Calculated properties

Calculations on a free-standing 2D crystal of sudovikovite (PtSe2) (2-layer stack) with DFT-LDA yield a conduction band minimum below the vacuum level of 4.85 eV.
With SCAN+rVV10, we obtain for monoclinic Cd3MgS2Te2(010) (Cm) (10.9 Å thick film) a conduction band minimum below the vacuum level of 3.87 eV.
Calculations on a (001) film of BaMgS2 (about 9 Å thick (on the ordered crystal's own axes)) with HISS yield a conduction band minimum below the vacuum level of 1.78 eV.
With HISS, we obtain for tetragonal AuNiBaP(100) (P4/nmm) (3.9 Å thick film) a conduction band minimum below the vacuum level of 4.14 eV.
With DFT-LDA, we obtain for a free-standing 2D crystal of rhombohedral TaSe2H (R3m) (1L nanosheet) a conduction band minimum below the vacuum level of 3.85 eV.
Calculations on orthorhombic InBiO3(010) (Pna21) (8.4 Å thick film) with HSEsol yield a conduction band minimum below the vacuum level of 2.76 eV.
Calculations on a free-standing 2D crystal of monoclinic Mo2S3Te (C2/m) (1L nanosheet) with rVV10 (remark: doubtful) yield a conduction band minimum below the vacuum level of 3.79 eV.
Calculations on monoclinic AlSc2Y3N6(010) (C2/m) (9.8 Å thick film) with r²SCAN+rVV10 yield a conduction band minimum below the vacuum level of 1.87 eV.
With GGA-PBEsol, we obtain for orthorhombic RbC(010) (Pnma) (7.0 Å thick film) a conduction band minimum below the vacuum level of 0.85 eV.
With SG4, we obtain for monoclinic Ta2BaO6(110) (C2/m) (14.3 Å thick film) a conduction band minimum below the vacuum level of 2.19 eV.
Calculations on rhombohedral SnMgF6(11-20) (R-3) (13.3 Å thick film) with r²SCAN yield a conduction band minimum below the vacuum level of 4.22 eV.
Calculations on the (100) surface of Rb2HgGeSe4 (I-4) (3.9 Å film) with r²SCAN yield a conduction band minimum below the vacuum level of 3.64 eV.